Calculated properties

Compound & Space group & System & Method & Result & measured \\
\hline
cubic Ge$_2$HfN$_4$ & Fd$\bar{3}$m & - & r²SCAN & average electron effective mass 0.74 m_0 & - \\
orthorhombic molybdenum ruthenium iridium oxide Mo$_2$RuIrO$_8$ & Cmmm & neutral vacancy on the O sublattice (next to 1 Ir and 2 Mo), 24-atom simulation cell & GGA-PBE & density of states within about 0.4 eV of the Fermi energy 0.563 states/eV per atom & - \\
wurtzite MgO & P63mc & (10-10) surface, 8.6 Å film & HSE & ionization potential 6.55 eV & MgO (Fm-3m): ionisation energy 6.7 eV (MIES) \\
tetragonal LiH (lithium hydride) & I4/mmm & Zn atom occupying a Li lattice site, biaxial ε$_∥$ = -1% on (001), doping level 1/27 & GGA-PBEsol & lattice parameter a 2.787 Å; lattice constant c 4.070 Å; mean dopant–neighbour distance over the 6 closest atoms 1.867 Å; lattice volume change on a per-atom basis 1.094 % & - \\